DFT results

Formula & Space group & Case & Method & Remark & Result & experiment \\
\hline
In$_5$AlN$_3$As$_3$ & P31m & - & BEEF-vdW & - & volume per atom 21.4 Å³ per atom & - \\
CaPt$_7$Sb$_2$P$_2$ & I4/mmm & neutral Sb-on-Pt antisite (6-fold site), 24-atom cell, chemical potentials of the pure elements & BLYP & doubtful: it includes the strain energy of another functional's geometry & defect formation enthalpy ΔH$_f$ 3.08 eV & - \\
Ta$_2$RuNiSi$_2$ & R3m & (11$\bar{2}$0) surface, 8.1 Å thin film & DFT (r2SCAN) & - & ionization potential (IP) 4.38 eV & - \\
KTaO$_3$ & Cmmm & neutral vacancy on the Ta sublattice, simulation box of 40 atoms & M05-2X & doubtful & computed max. energy gap near E$_F$ 6.416 eV & KTaO3 (Pm-3m): band gap 3.5 eV (n-type) \\